- m-LaNbO4, Ni_Nb center, 1 out of 4: r²SCAN lattice constant a 7.599 Å, lattice constant b 11.72 Å, lattice constant c 5.370 Å, mean distance from the doped site to its 4 nearest neighbours 1.779 Å, change in volume per atom 0.751 %
- tetragonal YScCu2 intermetallic (space group P4/mmm), (110) facet, 4.7 Å thick film: HSE06 (remark: doubtful: it includes the strain energy of another functional's geometry) surface energy 1.2 J/m²
- monoclinic CdHg2S2Se (space group C2), Sb_Se center, 1 out of 4: HSE06+D3(BJ) (remark: doubtful: the moment doesn't fit the electron count, so bands are partly filled on this k-mesh) calculated widest gap near the Fermi level 0.439 eV, calculated gap between filled and empty levels 0.000 eV, net spin moment of the cell 0.500 μB, largest spin moment on one atom 0.168 μB
- triclinic Hf3Ge (hafnium germanide) (space group P1), neutral Hf_i center, 32-atom supercell, Ge-rich conditions: vdW-DF2 (remark: doubtful: it includes the strain energy of another functional's geometry) formation energy 5.5 eV
- LaSc3Zn4 (space group P4/mmm), Ta substituting for Sc (site 2 of 3), 1 in 12: PBEsol density of states within about 0.4 eV of the Fermi level 0.909 states/eV per atom
- rhombohedral InAl3P4 (indium aluminum phosphide) (space group R3m), Cd_In center, 1 out of 4: LDA (remark: doubtful: the moment doesn't fit the electron count, so bands are partly filled on this k-mesh) net spin moment of the cell 0.557 μB, largest spin moment on one atom 0.066 μB
- tetragonal La2Zn4InGa3 intermetallic (space group P-4m2): r²SCAN density of states within about 0.4 eV of the Fermi level 0.275 states/eV per atom
- orthorhombic TiPtSi2 (titanium platinum silicide) (space group Pmn2_1), (010) facet, 16.7 Å thick film: HSE06 calculated band gap 0.0 eV
- Ni2AuAgSn4 (space group C2/m), (010) surface, 8.2 Å film: r²SCAN surface energy 1.0 J/m²
- PbSn2S2Se (space group Cmc21), (001) surface, 8.8 Å film: HISS calculated smallest direct gap 1.549 eV
- tetragonal Fr2AsOF5 (space group I4mm): PBEsol elastic constant C33 24.17 GPa, elastic constant C44 5.86 GPa, Poisson's ratio (Hill average) 0.348, longitudinal speed of sound in a polycrystal 2.113 km/s, transverse speed of sound in a polycrystal 1.020 km/s, elastic Debye temperature 122.8 K
- tetragonal ScW intermetallic (space group P4/nmm): r²SCAN+SOC calculated band gap 0.0 eV